Calculated properties

benzaldehyde adsorbed on bare β-Mo2N(001), coverage 0.69 per nm², intact by vdW-DF2 (remark: the same calculation in r2SCAN+rVV10 missed its lab check; the surface is metastable, as it has a lower form) → adsorption energy, defined as E(adsorbate/surface) − E(surface) − E(free adsorbate) -2.00 eV